Computed values

Crystal, Space group, Case, Theory, Remark, Density of states within about 0.4 eV of the Fermi level [states/eV per atom]
ZrNiCuAl, P-6m2, -, r2SCAN+SOC, -, 0.527
TaHf2S2Se4, P3m1, "neutral selenium vacancy (VSe) (site 4 of 4), periodic cell with 36 atoms", r2SCAN+D3(BJ), -, 0.200
Sn3Ti2Se10, P-1, -, HSE06+D3(BJ), -, 0.219
Ga4Zr8CN3, P-3m1, -, r2SCAN+SOC, -, 0.332
MoNbTa6, Cmmm, "chromium on the molybdenum site (CrMo), sublattice concentration 1/4", DFT (r2SCAN), -, 1.210
HfTi6CN6, R3m, "oxygen on the nitrogen site (ON) (site 6 of 6), dopant: O, 16.7%", HSE03, -, 0.348
AlFrGe, P4/nmm, "silicon on the germanium site (SiGe), sublattice concentration 1/8", r2SCAN-L, doubtful, 0.160
AlAuPd2, P4/mmm, "lithium on the palladium site (LiPd), sublattice concentration 1/16", DFT (PBEsol), -, 0.326